First-principles data

* monoclinic Cs2Li4LaAcAs4 in C2/m: GGA-PBEsol Cs–neighbour distance averaged over the 12 closest atoms 3.762 angstrom